{"compound": "Ti4Ru5Si", "space_group": "P4/mmm", "method": "r²SCAN", "density of states within about 0.4 eV of the Fermi level [states/eV per atom]": 0.211}